Calculated properties

1. O vacancy in the vicinity of the a-InGaZnO4/a-Al2O3 interface, 2.4 Å into the amorphous InGaZnO4 from interface 1, at a site bonded to 2 Ga + 1 Zn: DFT (r2SCAN) (remark: one site in one model; one charge is only metastable; the glass itself may hold the carrier; a nearby site is lower; a lower state of another sort isn't counted; not converged with the cell's size; a lower structure may be missing; the same calculation in HSE06 missed its lab check) +2/+1 trap level above the valence band edge of amorphous InGaZnO4 2.03 eV, +2/0 trap level above the valence band edge of amorphous InGaZnO4 1.74 eV
2. an O vacancy near the interface of amorphous SiO2 on amorphous InGaZnO4, 4.2 Å into the amorphous InGaZnO4 from interface 1, at a site bonded to 1 Ga + 2 In: TASK (remark: one site in one model; a metastable level in HSE06; the glass itself may hold the carrier; a nearby site is lower; a lower state of another sort isn't counted; a lower structure may be missing; the same calculation in HSE06 missed its lab check) +2/+1 trap level above the valence band edge of amorphous InGaZnO4 2.20 eV